First-principles data

[DFT-PBEsol] LiBe₂SiGe [P4/nmm], -1.5% equibiaxial strain in (001), other strain components zero (remark: doubtful): density of states within about 0.2 eV of the Fermi level = 0.198 states/eV per atom
[DFT (r2SCAN)] CuInF₄ [Cmmm], +5.4% shear, axes [010] and [100] (remark: doubtful): density of states within about 0.2 eV of the Fermi level = 0.243 states/eV per atom, spin polarisation near the Fermi level = -78.57 %